{"formula": "Mn3Pd5CuPb", "sg": "P4/mmm", "case": "(001) surface", "xc": "r2SCAN", "remark": "on the Pd side of (001), S next to Pd, H to Mn and Pd", "energy of dissociatively adsorbed H₂S with adjacent fragments, using the r²SCAN functional [eV]": -1.15}